Simulation summary

When heavily beryllium-doped 3C-SiC (F-43m, doping concentration 3.0×10²¹ cm⁻³, 6.25% Si-site substitution) (periodic array of neutral dopants, at the undoped r2SCAN lattice, site symmetry -43m, no spin-orbit coupling) is calculated with HSE06 on r²SCAN geometries (remark: not checked against measurements; another form is close in energy, and other methods may prefer it; its carriers are neither clearly free nor bound; the valence band edge is ill-defined), the calculated mean energy of the lowest minority-channel dopant-induced gap band relative to the valence-band maximum is 0.28 eV, the calculated bottom of the lowest minority-spin impurity band in the gap, above the valence band edge is -0.04 eV, the calculated top of the lowest minority-spin impurity band in the gap above the valence band edge is 0.83 eV, the electron filling of the lowest-energy minority-spin impurity band in the bandgap is 18 %, the fraction on Be of the lowest minority-spin impurity band in the gap is 12 % and the lowest minority-spin in-gap IB weight on Be's neighbors is 43 %.